First-principles data

Ra4SO3 (C2/m); r2SCAN+D4; mixing energy relative to RaO and RaS in the P63/mmc structure: 90.50 meV atom⁻¹